r²SCAN with HSE06 band edges run on bixbyite scandium sesquioxide, missing scandium atom, site 8a at 0 0 0, in the growth that favours it most finished: defect formation energy at mid-gap = 2.12 eV
DFT-r2SCAN run on BaHfSi3O9 (space group P-6c2), self-trapped electron finished: self-trapping energy E_ST = 0.24 eV